Computed values

Crystal; Symmetry; Case; Functional; Remark; Result; expt.
CaAl2ZrO6; R3; -; HSE06+BSE; -; "Eb (lowest direct exciton) 0.897 eV; lowest bright exciton energy 5.378 eV; index of refraction n at a wavelength of 589 nm accounting for electron-hole attraction 2.065"; -
PbSrSc4O8; P-31m; -; HSE06+BSE; -; "Eb (lowest direct exciton) 0.731 eV; lowest bright exciton energy 3.743 eV; index of refraction n at a wavelength of 589 nm accounting for electron-hole attraction 2.197"; -
LuGaB2O6; R-3; -; HSE06+BSE; doubtful; "Eb (lowest direct exciton) 1.592 eV; lowest bright exciton energy 5.708 eV; index of refraction n at a wavelength of 589 nm accounting for electron-hole attraction 1.917"; -
LiNbWO6; P-42_1m; -; G0W0+BSE; -; "Eb (lowest direct exciton) 0.553 eV; optical reflectance for 589 nm light 16.72 %; refractive index at 589 nm 2.383"; -
yavapaiite-type SrGeP2O8; C2/m; (001) in-plane biaxial strain of +2.4%; HSE06+BSE; -; "Eb (lowest direct exciton) 1.265 eV; optical reflectance for 589 nm light 7.496 %; refractive index at 589 nm 1.754"; -
NaScSSe; R3m; -; HSE06+BSE; -; Eb (lowest direct exciton) 0.481 eV; -
CIN; R3m; -; HSE06+BSE; -; "Eb (lowest direct exciton) 2.106 eV; lowest bright exciton energy 3.751 eV; index of refraction n at a wavelength of 589 nm accounting for electron-hole attraction 1.958"; -
tristrontium aluminate (Sr3Al2O6); I4/mmm; -; HSE06+BSE; -; "Eb (lowest direct exciton) 0.803 eV; index of refraction n at a wavelength of 589 nm accounting for electron-hole attraction 1.876"; Sr3Al2O6 (phase not stated): refractive index 1.728 (at 589 nm)
MgCN2; R-3m; -3% uniaxial strain along [0001], other dimensions held; G0W0+BSE; -; "Eb (lowest direct exciton) 1.133 eV; index of refraction n at a wavelength of 589 nm accounting for electron-hole attraction 1.915"; -
C6H7NO3; P2_1/m; under 6 GPa; HSE06+BSE; -; Eb (lowest direct exciton) 1.514 eV; -
chromium hexafluoride (CrF6); R-3; under 6 GPa; HSE06+BSE; -; "Eb (lowest direct exciton) 1.972 eV; lowest bright exciton energy 2.419 eV"; -
nitrogen dioxide (NO2); P-1; under 6 GPa; HSE06+BSE; -; Eb (lowest direct exciton) 2.933 eV; -
CB4Cl6O; R3m; -; HSE06+BSE; -; "Eb (lowest direct exciton) 2.482 eV; lowest bright exciton energy 3.156 eV; index of refraction n at a wavelength of 589 nm accounting for electron-hole attraction 1.817"; -
Sc2C2N4O; C2/c; -; HSE06+BSE; -; "Eb (lowest direct exciton) 0.455 eV; index of refraction n at a wavelength of 589 nm accounting for electron-hole attraction 2.519"; -
NaZrPO5; C2/c; -; HSE06+BSE; -; "Eb (lowest direct exciton) 1.439 eV; lowest bright exciton energy 4.877 eV; threshold energy for strong absorption (10 per micrometer) 4.737 eV; optical reflectance for 589 nm light 9.748 %; refractive index at 589 nm 1.908"; -
CH4N2Se; P2_1/c; -; HSE06+BSE; -; "Eb (lowest direct exciton) 1.832 eV; index of refraction n at a wavelength of 589 nm accounting for electron-hole attraction 1.854"; -
NaSeO4; P-1; -; HSE06+BSE; -; "Eb (lowest direct exciton) 3.037 eV; lowest bright exciton energy 4.150 eV; threshold energy for strong absorption (10 per micrometer) 4.433 eV"; -
CaLa2SnO6; R-3; -; G0W0+BSE; doubtful; "Eb (lowest direct exciton) 0.625 eV; lowest bright exciton energy 6.158 eV; index of refraction n at a wavelength of 589 nm accounting for electron-hole attraction 2.043"; -
SrTi3O7; P2_1/m; -; G0W0+BSE; -; "Eb (lowest direct exciton) 0.623 eV; index of refraction n at a wavelength of 589 nm accounting for electron-hole attraction 2.182"; -
SnC2O4; C2/c; -; HSE06+BSE; -; "Eb (lowest direct exciton) 1.578 eV; lowest bright exciton energy 2.873 eV"; -
GaVO4; Cmcm; -1.5% uniaxial strain along [100]; HSE06+BSE; -; "Eb (lowest direct exciton) 1.104 eV; lowest bright exciton energy 3.984 eV; index of refraction n at a wavelength of 589 nm accounting for electron-hole attraction 2.149"; -
high-temperature tetragonal niobium oxide phosphate; -; -; HSE06+BSE; -; "Eb (lowest direct exciton) 1.458 eV; lowest bright exciton energy 4.507 eV; index of refraction n at a wavelength of 589 nm accounting for electron-hole attraction 1.983"; -
xenon (Xe); Im-3m; under 4 GPa; HSE06+BSE; -; "Eb (lowest direct exciton) 0.603 eV; lowest bright exciton energy 7.017 eV; index of refraction n at a wavelength of 589 nm accounting for electron-hole attraction 1.880"; "Xe (fcc, Fm-3m) at ambient pressure: exciton binding energy 1.02 eV (Wannier series Rydberg, fitted for n >= 2); Xe (solid, Fm-3m) at ambient pressure: refractive index 1.485 (at 589 nm, 80 K)"
double perovskite Ba2GdSbO6; -; -; HSE06+BSE; doubtful; "Eb (lowest direct exciton) 0.713 eV; index of refraction n at a wavelength of 589 nm accounting for electron-hole attraction 2.042"; -